DFT results

Crystal  Case  Method  Remark  2D polarization (in-plane) [pC/m]  Effective charge per metal atom averaged over the polar displacement [e]
single NbOF₂ sheet adopting the NbOI₂ crystal structure  energy-minimized from a polar starting model  HSE06 on r2SCAN+rVV10 geometries  not checked against measurements; another form is lower than the polar one  114  9.8